Calculated properties

AgInS2 (silver indium sulfide) (space group R3m), neutral vacant S site (VS) (6-fold site), 28-atom cell, from the pure elements
functional: HSE06 hybrid DFT
remark: doubtful: it includes the strain energy of another functional's geometry
defect formation energy: 1.96 eV

ZrAuZn4 (space group P6/mmm), neutral vacant Zn site (VZn), 36-atom cell, from the pure elements
functional: HSE06 hybrid DFT
remark: doubtful: it includes the strain energy of another functional's geometry
defect formation energy: 0.27 eV

Zr3C2 (space group R-3m), neutral H interstitial, 35-atom cell, C-rich
functional: LAK
remark: doubtful: it includes the strain energy of another functional's geometry
defect formation energy: -0.77 eV

Pb7SSe4Te2 (space group C2/m), neutral Te vacancy, 42-atom cell, from the pure elements
functional: DFT (PBEsol)
defect formation energy: 2.02 eV